Calculated properties

TaNbC2(1 0 0) surface (P4/nmm), 7.9 Å film by DFT-r2SCAN => average DOS within approximately ±0.2 eV of the Fermi level 0.405 states/eV per atom